DFT results

At the r²SCAN level, Lu2O4 (C2/m) shows a net moment of 0.00 μB/atom.
According to r²SCAN, hollandite titania (I4/m) has an energy of formation of -3.26 eV/atom. Measurements on TiO2 (rutile, P42/mnm) find a formation enthalpy of -944 kJ/mol (298 K).
According to PBEsol+U+V, CrWO5 (P4/n) (element: Cr) has a mean U by linear response of 7.37 eV, a mean V to the ligands by linear response of 1.90 eV and a d share of the valence-band top by PBEsol+U+V of 22 %.
According to r²SCAN+rVV10, from the Fermi surface, Au2Ag3Sb (P-62m) has a mean plasma frequency of 6.48 eV.
At the r²SCAN level, InZn2LiS4 (I-42m) shows a bulk modulus of 58 GPa.
According to Eliashberg theory (on r²SCAN's linear response, with PBEsol's spin-orbit correction), Mo2Zr2Hf4ON (I4/mmm) (spin-orbit: if heavy) has a superconducting temperature by isotropic Eliashberg theory in r2SCAN, with any correction for spin-orbit coupling of 15.2 K, a superconducting temperature by anisotropic Eliashberg theory in r2SCAN, with any correction for spin-orbit coupling of 16.0 K, an electron-phonon coupling λ of 1.69, a logarithmic mean energy of the phonons that couple of 10.1 meV, a Sommerfeld coefficient γ in r2SCAN, with any correction for spin-orbit coupling of 59.49 mJ/(mol K²) and a London penetration depth without defects in r2SCAN, with any correction for spin-orbit coupling of 72 nm.
At the r²SCAN level, CrNiO2 (P21/m) shows an energy of formation of -1.71 eV/atom.
At the r²SCAN level, the (21-34) surface of Y3ScO6 (R-3) shows an ionization energy of 4.80 eV.
At the r²SCAN level, TlIn8Pb2 (C2/m) shows a net moment of 0.00 μB/atom.
According to r²SCAN, Ca10Se3F16 (Pmm2) has a net moment of 0.00 μB/atom.
At the r²SCAN+D4 level, WAs2Te2 (R3m) shows an energy of formation of -0.05 eV/atom.
At the r²SCAN+rVV10 level, ordered Rb0.75Li0.25Br (Pmmn) shows a net moment of 0.00 μB/atom.
At the r²SCAN level, antiperovskite InSc3N (Pm-3m) shows a product of λ and the phonons' mean square energy in r2SCAN, with any correction for spin-orbit coupling of 210 meV² and a logarithmic mean energy of the phonons that couple in r2SCAN, with any correction for spin-orbit coupling of 30.5 meV.
According to r²SCAN, ZrScN2 (I41/amd) (spin-orbit: if heavy) has a resistivity at 300 K of a square wire 8 nm wide in r2SCAN, with any correction for spin-orbit coupling of 21.5 μΩ cm.
At the r²SCAN, from the elastic constants level, tricalcium diborate (Ca3(BO3)2) (R-3c) shows a longitudinal sound speed of a polycrystal of 6.90 km/s, a shear sound speed of a polycrystal of 3.52 km/s and a Debye temperature from the elastic constants of 502 K.
According to r²SCAN, Ra2TiSi2O8 (P4bm) (temperature: 300) has a lattice thermal conductivity in its best direction at 300 K by the Boltzmann equation in r2SCAN of 1.85 W/(m K), a mean lattice thermal conductivity with one isotope of each element at 300 K by the Boltzmann equation in r2SCAN of 1.58 W/(m K), a share of the heat-carrying phonons' scattering that is by four-phonon collisions at 300 K by the Boltzmann equation in r2SCAN of 14.8 %, a free path beyond which half of the heat is carried at 300 K by the Boltzmann equation in r2SCAN of 2.5 nm, a lattice thermal conductivity along a at 300 K by the Boltzmann equation in r2SCAN of 1.85 W/(m K) and a lattice thermal conductivity along b at 300 K by the Boltzmann equation in r2SCAN of 1.85 W/(m K).